Calculated properties

HISS predicts that the (100) surface of YFe4Si2 [P42/mnm] (7.0 Å film) (remark: doubtful: it includes the strain energy of another functional's geometry) has an E_surf of 2.03 J/m2.

SevenNet-l3i5 (machine-learned potential) gives the (111) surface of Sc6In2O [Fm-3m] (5.1 Å film) an E_surf of 0.96 J/m2.

optB88-vdW gives Tl2ReCl2Br4(001) [C2/m, #12] (film 17.7 angstroms in thickness) (remark: not the ground state; doubtful: it includes the strain energy of another functional's geometry) an E_surf of 0.21 J/m2.

HSE06 hybrid DFT gives Cs2LiSb(010) [Cmcm, #63] (film 8.7 angstroms in thickness) an E_surf of 0.26 J/m2.

SevenNet-l3i5 (machine-learned potential) predicts that the (100) surface of YRuSn3 [I4mm] (4.7 Å film) (remark: doubtful: the cells may differ in a second way, such as a distortion that only some of them made, so their differences needn't come from the stated change) has an E_surf of 0.54 J/m2.

HSEsol predicts that Y4Zn3Sn(10-10) [R-3m, #166] (film 7.3 angstroms in thickness) (remark: doubtful: it includes the strain energy of another functional's geometry) has an E_surf of 1.30 J/m2.

MACE-MPA-0 (machine-learned potential) gives Zr2Ta3Si4(010) [P21/c, #14] (film 10.2 angstroms in thickness) an E_surf of 2.42 J/m2.

r2SCAN meta-GGA predicts that CaAuInGa(110) [Cmc21, #36] (film 12.5 angstroms in thickness) has an E_surf of 0.94 J/m2.

PET-OMat-S (machine-learned potential) predicts that the (10-10) surface of Ni3Sn [P63/mmc] (4.5 Å film) has an E_surf of 1.28 J/m2.

MEAM (force field) gives the (110) surface of MnFe3Co [Imm2] (6.0 Å film) an E_surf of 1.90 J/m2.

HSE12s gives SrHSBr(11-20) [P63mc, #186] (film 9.3 angstroms in thickness) (remark: doubtful: it includes the strain energy of another functional's geometry) an E_surf of 0.30 J/m2.

r2SCAN+rVV10 predicts that ordered CdS0.2Se0.8(100) [I-4m2, #119] (film 4.3 angstroms in thickness) has an E_surf of 0.42 J/m2.